We ran r²SCAN+rVV10 on Pd7PtIn2Al2 (space group Pmm2) and found that its mean atomic volume is 15.2 Å3/atom.